First-principles data

Compound; Space group; System; Method; ΔHf [eV/atom]
orthorhombic Ta₄SiTe₄; #72; -; r2SCAN; -0.60
tetragonal Ti₃Ge; #82; -; r2SCAN; -0.49
Sr3AlP3; Pnma; -; r2SCAN; -1.24
orthorhombic PdCs₂As₂; #63; -; r²SCAN+rVV10; -0.66
orthorhombic OsLuB₄; #65; -; r2SCAN; -0.63
tetragonal CuThGeP; #129; -; r2SCAN; -0.83
matlockite-type lead bromofluoride; -; -; r²SCAN+rVV10; -1.88
rhombohedral PdNiBa₃; #160; -; r²SCAN+rVV10; -0.17
hexagonal CuCoLa; #187; -; r2SCAN; 0.04
double perovskite MgBa₂TeO₆; -; -; r2SCAN; -2.52
tetragonal TlRuAc₂; #123; -; r²SCAN+rVV10; -0.20
TbTaC2; R-3m; -; r2SCAN; -0.62
RhIrCu2; R-3m; -; r2SCAN; 0.03
thenardite-type cadmium orthosilicate; -; -; r²SCAN+rVV10; -2.12
Pt2Pb3; P-3m1; -; r²SCAN+rVV10; -0.13
RhTlGe; P4/nmm; no spin; r²SCAN+rVV10; -0.20